r2SCAN+rVV10 gives a single Ag adatom on clean Si(100)-p(2×2) with buckled dimers (remark: this method missed its lab check on barriers) an activation energy for adatom hopping along the easiest direction of 0.508 eV.